Simulation summary

crystal; case; theory; remark; q_IAO(Hf) in the ground state [e]
HfO2 on Si(001); "Hf atom (bonded to 5 O at 2.04 to 2.21 Å and 1 Si at 2.93 Å; 1.9 Å from the defect's centre; 2.5 Å into the amorphous HfO2 from the interface) at an O vacancy (charge 0; 0.9 Å into the amorphous HfO2 from the interface) in a stack"; HSE06; one small model of the interface; 1.49
amorphous HfO2 on amorphous SiO2 (model 2); "Hf atom (bonded to 5 O at 1.95 to 2.10 Å; 6.1 Å into the amorphous HfO2 from the interface) in a stack"; HSE06; one small model of the interface; 1.53